DFT results

Formula & System & Functional & Remark & Result \\
\hline
Ti(NMe2)4 adsorbed on Si0.5Ge0.5(100), with OH on each dimer's Si and H on its Ge, on alternate sides of the row & adsorbed as the whole molecule, 0.82 per square nanometre & r2SCAN+rVV10 & not checked against measurements; one random arrangement of the alloy & adsorption energy, defined as E(adsorbate/surface) − E(surface) − E(free adsorbate) -1.05 eV \\
Rh(acac)(CO)2 adsorbed on Rh(211) precovered with 11.2 H per nm² & 1.78 nm² cell, acac: acetylacetonate & rev-vdW-DF2 & this method missed its lab check on clean surfaces & energy of adsorption (negative = exothermic) -3.01 eV \\
CoCp2 adsorbed on Co/Si-terminated CoSi(100) precovered with 10.2 H per nm² & cell cross-section 1.56 nm^2 & RPBE//rev-vdW-DF2 & the same calculation in rev-vdW-DF2 missed its lab check on clean surfaces; includes a transfer of charge that depends on the cell, and is probably overstated & energy of adsorption (negative = exothermic) -0.33 eV \\
CH3OH(ads) on I-precovered Mo(321) with an I areal density of 5.4 × 10^14 cm⁻² & cell cross-section 1.11 nm^2 & rev-vdW-DF2 & this method missed its lab check on clean surfaces & energy of adsorption (negative = exothermic) -0.44 eV; change in adsorbate binding energy from the clean surface (positive = weakened, negative = strengthened) 0.60 eV \\
adsorbed Si2Cl6 on the Si-terminated (111) surface of C54-phase TiSi2 at a CH3 precoverage of 8.8 nm⁻² & cell cross-section 1.36 nm^2 & rev-vdW-DF2 & this method missed its lab check on clean surfaces; the surface itself rearranges; may include a further rebuilding of the surface & energy of adsorption (negative = exothermic) -0.43 eV; change in adsorbate binding energy from the clean surface (positive = weakened, negative = strengthened) 0.06 eV \\
atomic fluorine adsorbed on the Al-terminated (110) surface of Al3Ta with 9.3 preadsorbed carbon atoms per nm² & cell cross-section 1.4 nm^2 & r2SCAN+rVV10//rev-vdW-DF2 & the same calculation in rev-vdW-DF2 missed its lab check on clean surfaces; the surface itself rearranges; the layer rearranges into a lower form than its reference; the search may have missed a lower arrangement of the layer; may include a further rebuilding of the surface & energy of adsorption (negative = exothermic) -6.88 eV; change in adsorbate binding energy from the clean surface (positive = weakened, negative = strengthened) -1.46 eV \\
GaMe3 adsorbed on Si(111), with one F on each top Si atom & adsorbed as the whole molecule, 0.87 per square nanometre & r2SCAN+rVV10 & not checked against measurements; an idealized termination & adsorption energy, defined as E(adsorbate/surface) − E(surface) − E(free adsorbate) -0.34 eV \\
OH adsorbed on a bare IrO2(110) slab & adsorbed as the whole molecule, 0.83 per square nanometre & vdW-DF2 & the same calculation in r2SCAN+rVV10 missed its lab check; the thin slab distorts & adsorption energy, defined as E(adsorbate/surface) − E(surface) − E(free adsorbate) -3.06 eV \\
AlH3 adsorbed on Al-terminated Ni2Al3(10-11) & - & RPBE//rev-vdW-DF2 & the same calculation in rev-vdW-DF2 missed its lab check & energy of adsorption (negative = exothermic) -1.95 eV; E_form (ref. Al(s), H2(g)) -0.66 eV \\
CH3 on RuAl(100), Al-terminated, precovered with acac (2.5 nm⁻²) & 1.61 nm² cell, acac: acetylacetonate & rev-vdW-DF2 & this method missed its lab check on clean surfaces & energy of adsorption (negative = exothermic) -2.31 eV \\
CH3CH2OH adsorbed on Ir(111) precovered with 7.8 Cl per nm² & 1.03 nm² cell & RPBE//rev-vdW-DF2 & the same calculation in rev-vdW-DF2 missed its lab check on clean surfaces; the layer rearranges into a higher form than its reference, and a lower one may exist; the search may have missed a lower arrangement of the layer & energy of adsorption (negative = exothermic) 0.43 eV; change in adsorbate binding energy from the clean surface (positive = weakened, negative = strengthened) 0.40 eV \\
HI adspecies on the Al termination of NiAl(100) & - & optB88-vdW//rev-vdW-DF2 & the same calculation in rev-vdW-DF2 missed its lab check; some starts fell apart, so it may be short-lived & energy of adsorption (negative = exothermic) -0.34 eV \\
CH3C(CH2)CH3 on Si-terminated tetragonal WSi2(112) with 7.2 preadsorbed N atoms per nm² & cell cross-section 1.24 nm^2 & RPBE//rev-vdW-DF2 & the same calculation in rev-vdW-DF2 missed its lab check on clean surfaces; the surface itself rearranges & energy of adsorption (negative = exothermic) -0.17 eV; change in adsorbate binding energy from the clean surface (positive = weakened, negative = strengthened) 0.12 eV \\
iPrOH adsorbed on bare hexagonal La2O3(0001) & coverage 0.83 per nm², intact & RPBE-D3//r2SCAN+rVV10 & - & adsorption energy, defined as E(adsorbate/surface) − E(surface) − E(free adsorbate) -0.73 eV \\
SiH4 adsorbate on RuSi(110) in the CsCl structure, terminated by both Ru and Si, carrying 7.2 preadsorbed Cl per nm² & cell cross-section 0.97 nm^2 & r2SCAN+rVV10//rev-vdW-DF2 & the same calculation in rev-vdW-DF2 missed its lab check on clean surfaces; the surface itself rearranges; the layer rearranges into a higher form than its reference, and a lower one may exist & energy of adsorption (negative = exothermic) -0.94 eV \\
HCOOH on EtCp-precovered Ru(10-15) (1.8 EtCp/nm²) & cell cross-section 1.69 nm^2 & RPBE//rev-vdW-DF2 & the same calculation in rev-vdW-DF2 missed its lab check on clean surfaces; an adsorbed state may be short-lived & energy of adsorption (negative = exothermic) -0.35 eV \\